Computed values

1. hexagonal Y₁₀Ge₃Bi₃ (P6̄2m, hexagonal): r²SCAN ΔEf -0.86 eV/atom